According to LDA, VTi2S4Se2 (P3m1) (-3% biaxial strain in the (0001) plane) has a magnetic moment of 0.00 Bohr magnetons per atom.
At the CHGNet 0.3.0 (machine-learned potential) level, SnSi3O8 (P2/m) (+3.6% shear strain between [010] and [100]) shows a total energy per atom referenced to zero strain of 4.883 meV per atom and a shear component of the stress tensor of 4.830 GPa.